Calculated properties

According to DFT-r2SCAN, Zn-substituted SiGe (F-43m, Si-site dopant fraction 6.25%, dopant concentration 1.5×10²¹ cm⁻³) (chemically ordered alloy, periodic neutral impurities, r2SCAN lattice of the undoped host) (remark: not checked against measurements) has a change in Fermi level penetration into the valence band caused by the spin–orbit interaction (undoped host, rigid-band model, matched hole concentration) of 0.057 eV.
According to r2SCAN+rVV10, the reaction AlMe* → Al* + Me* (further dissociation; following AlMe3 → AlMe2* + Me* and then AlMe2* → AlMe* + Me*; the grafted Al is bonded to three Co of the surface) on bare Co(0001) surface (0.84 nm² surface cell) (remark: not checked against measurements) has an energy of the products relative to the reactants of 0.83 eV.
According to DFT-r2SCAN, a pair made of substitutional Sc on the Al site and substitutional Zr on the Al site in wurtzite aluminum nitride (ground-state structure at each charge state q) (remark: not checked against measurements) has an Ω<sub>rel</sub> for q = +1 with E<sub>F</sub> at the valence-band maximum of 15.5 Å3, a ΔV<sub>rel</sub> (q = +1, E<sub>F</sub> = E<sub>C</sub>) of 22.3 Å3, a ∂E^f/∂ε<sub>biax</sub>, (001) plane, tensile ε > 0, q = +1, E<sub>F</sub> = VBM of -321 meV/%, a strain derivative of the defect formation energy for uniaxial stress along [100] (tensile strain positive), charge state +1, E<sub>F</sub> at the VBM, minimum over defect orientations of -119 meV/% and a formation energy change per unit tensile strain under [100] uniaxial stress, highest value over orientations, q = +1, E<sub>F</sub> at the valence band maximum of -112 meV/%.
According to r2SCAN+rVV10, the band of the antisymmetric Si-C stretch of CH3 bonded to Si (mixed with the rock of CH3 bonded to Si; the lower in wavenumber of 2 such; 2 modes per cell) at the reacting site after the step N-H* + SiMe3(NMe2) → N-SiMe3* + HNMe2 on amorphous Si<sub>3</sub>N<sub>4</sub> surface terminated with 4.3 NH<sub>2</sub> and 4.3 NH groups per nm² (cell area 1.2 nm²) (remark: such values missed their lab check in r2SCAN+rVV10; one small patch, and a learned potential made the glass; the product may have lower forms) has an intensity-weighted band center in the harmonic approximation of 680 cm^-1.
At the DFT-PBEsol level, interstitial O at the coincidence interface of Pnma NiSi(010) with Ta-terminated WC-type TaN(0001) (1 solute per 1.42 nm², 5:19 surface unit cell match, twist angle 7.4°, TaN strain 3.5% and -3%) (remark: not checked against measurements; an idealized interface, with no sites tried inside the TaN) shows a segregation energy from its most stable form, which pushes one Ni off its site into an interstice, in bulk NiSi (negative if bound) (most stable site) of -3.05 eV.
According to DD-r2SCAN, Sn on Si's site next to interstitial F in α-quartz SiO2 (P3221) (in its lowest form at each charge) (remark: not checked against measurements) has a (0/−1) defect level above the top of the valence band of 3.33 eV, a pressure derivative of the (0/-1) level position above the valence-band maximum of 32 meV/GPa and a ∂(E<sub>CBM</sub> − ε(0/-1))/∂P of 97 meV/GPa.
According to rev-vdW-DF2//r2SCAN+rVV10, the removal of one surface atom as YBr3(g) on (111) surface of cubic bixbyite Y<sub>2</sub>O<sub>3</sub>, initially clean, after substitution of 2 Br for each of 3.1 O atoms per nm² (1.94 nm² surface cell) (remark: not checked against measurements; a rebuilt layer, which a real surface needn't reach; an upper bound) has an energy of removal at the most favourable site found, using surface ligands where any are needed of 6.81 eV.
At the DFT-r2SCAN level, Ta at the coincidence interface of Rh(111) with N-terminated wurtzite AlN(000-1) (substituting on the most compressed Rh site, one solute atom per 0.75 nm², matched at 4:3 surface cells, rotated by 30°, AlN strained by -0.1% and -0.1%) (remark: not checked against measurements; an idealized interface, with no sites tried inside the AlN) shows a ΔE<sub>seg</sub> (bulk Rh substitutional reference, negative = exothermic segregation) of -0.09 eV.